DFT results

## KInCl3F (P6322)
DFT (r2SCAN) results
density: 2.49 g/cm^3
cohesive energy: 3.33 eV per atom

## LuIn8P9S36 (I-4)
r2SCAN+rVV10 results
total magnetic moment per atom: 0.00 μB per atom

## half-Heusler CdCuSb
DFT (r2SCAN) results
solar absorptance of a flat surface: 43 %
Q_LSP (−ε′/ε″) at 300 nm: 0.69
reflectance at 300 nm: 57 %
light transmittance τ_v of a layer of thickness 10 nm under daylight illumination: 9 %

## WGe2 (Pnma, orthorhombic)
DFT (r2SCAN) results
total magnetic moment per atom: 0.00 μB per atom